Simulation summary

Task: estimate the r2SCAN+SOC result for Mg₂CdSc₆Hg₃ in Cmmm, #65 (remark: doubtful: it includes the strain energy of another functional's geometry).
Answer: ΔHf -0.39 eV atom⁻¹

Task: estimate the r2SCAN+SOC result for CaAg₃B in P6̄m2, #187.
Answer: ΔHf 0.28 eV atom⁻¹

Task: estimate the PET-OMAD-S (machine-learned potential) result for Al3InTe4 in Pm-3m.
Answer: ΔHf -0.23 eV atom⁻¹

Q: What does HSE06 hybrid DFT give for CsRb2K3TeS2Se3 in P1?
A: The ΔHf is -1.01 eV atom⁻¹.